Calculated properties

WC predicts that D019 MoIr₃ has an electronic DOS in a window of about ±0.2 eV centered on the Fermi energy of 0.598 states/eV per atom.